LAK on r2SCAN geometries predicts that rutile GeO2 (P42/mnm) with Ta on 4.17% of the Ge sites (1.5×10²¹ cm⁻³) (periodic array of neutral dopants, at the undoped r2SCAN lattice, no spin-orbit coupling) (remark: not checked against measurements) has a total spin moment per impurity of 0.97 μB, a site-projected magnetic moment of Ta of 0.68 μB and a contribution of Ta's neighbours to the magnetic moment of -0.05 μB.